Computed values

| Crystal | Space group | Theory | Calculated smallest direct gap [eV] |
|---|---|---|---|
| ilmenite-type ZnGeO3 | R-3 | HSE06@PBE | 4.481 |